DFT-PBEsol predicts that Ga4Al2P5Sb [Pm] has a bulk elastic modulus of 77 GPa.